DFT results

Compound & System & Method & Remark & Result \\
\hline
Al vacancy close to the SiO₂/Al₀.₂₅Ga₀.₇₅N interface for the two polar orientations of Al₀.₂₅Ga₀.₇₅N & IF 1, metal-face (0001) Al₀.₂₅Ga₀.₇₅N against SiO₂, depth 5.8 Å in Al₀.₂₅Ga₀.₇₅N, NN: 4 N & HSE06 & one site in one model; this method missed its lab check & vertical charge transition level above the Al₀.₂₅Ga₀.₇₅N VBM (charge 0 → -1) 2.05 eV; Franck-Condon shift in the final state of the 0 → -1 charge transition 0.52 eV; vertical charge transition level above the Al₀.₂₅Ga₀.₇₅N VBM (charge -1 → 0) 0.96 eV; Franck-Condon shift in the final state of the -1 → 0 charge transition 0.58 eV; configuration coordinate displacement ΔQ for the 0/-1 transition 4.3 amu^½ Å \\
substitutional N on the O site near the interface of Al₂O₃ on Al₀.₂₅Ga₀.₇₅N(0001) & a-Al₂O₃/Al₀.₂₅Ga₀.₇₅N(0001̄) N-face, interface 2, 1.7 Å into the a-Al₂O₃, site bonded to 3 Al & HSE06 & one site in one model; one charge is only metastable; the glass itself may hold the carrier; a lower electronic state wasn't relaxed; includes a wider rearrangement of the stack; not converged with the cell's size; this method missed its lab check; includes rebonding & vertical charge transition level above the Al₀.₂₅Ga₀.₇₅N VBM (charge +3 → +2) 1.96 eV; Franck-Condon shift in the final state of the +3 → +2 charge transition 1.98 eV; configuration coordinate displacement ΔQ for the +3/+2 transition 6.8 amu^½ Å \\